wurtz-stannite CdGeLi₂S₄
functional: DFT (r2SCAN)
ΔH_f: -1.0 eV per atom